crystal & symmetry & system & functional & theoretical band gap E_g [eV] \\
\hline
tetragonal calcium cobalt nickel germanide (CaCoNiGe2) & #119 & (100) facet, 7.9 Å film & optB88-vdW & 0.0 \\
(100)-oriented orthorhombic In-Sn compound In2Sn5 surface & #71 & 6.7 Å film & WC & 0.0 \\
monoclinic Se7TaTeZr3 & #8 & 2D slab, 1 layer & HSE06+D3(BJ) & 0.0 \\
hexagonal LiBC (lithium borocarbide) & #194 & (11-20) facet, 5.5 Å film & HSE06@PBE & 1.4 \\
Nb2Ru & P-3m1 & (10-10) surface, 11.7 Å film & r2SCAN+SOC & 0.0 \\
(010)-oriented monoclinic As3GaIn3P surface & #8 & 6.3 Å film & DFT-HSE06 & 1.0 \\
orthorhombic barium copper gold arsenide (Ba4Cu3AuAs4) & #44 & - & GAM & 0.0 \\
GaAlPSb & Cm & (010) surface, 10.2 Å film & DFT-r2SCAN & 1.1 \\
hexagonal lanthanum nickel copper germanide (La2NiCuGe2) & #187 & (11-20) facet, 4.2 Å film & DFT-HSE06 & 0.0 \\
(110)-oriented tetragonal Zr-Fe-In compound Zr2FeIn surface & #123 & 11.1 Å film & rMS-RPBEl & 0.0 \\
tetragonal Fe-Co-Pd-Ni compound Fe4CoPd2Ni & #123 & - & PBEsol+DMFT & 0.0 \\
(110)-oriented monoclinic Y-Ir-Zn compound Y8IrZn2 surface & #12 & 9.6 Å film & vdW-DF & 0.0 \\
Ta2Mo3 & R-3m & (0001) surface, 13.9 Å film & HSE12s & 0.0 \\
Y3Cu4Si2 & C2/m & - & DFT-r2SCAN & 0.0 \\
Ag2GaAlTe4 & Fmm2 & - & DFT-HSE06 & 0.9 \\
orthorhombic rubidium thallium fluoride (RbTl2F7) & #65 & (100) facet, 6.9 Å film & N12 & 2.7 \\